DFT results

When intermetallic Sr2AgAuBi2 [P-4m2] (uniaxial strain ∥ [100]: +2%) is calculated with r2SCAN, the volume is 31 Å³ per atom. When YFe2Al2 [I4/mmm] (no spin) is calculated with HSE06, the volume is 16 Å³ per atom. When intermetallic La2YScGa4 [P4/mmm] is calculated with PBEsol, the formation energy is -0.6 eV per atom. We ran r2SCAN on Hf6GaSi (hafnium gallium silicide) [P-6m2] and found that its volume is 19 Å³ per atom.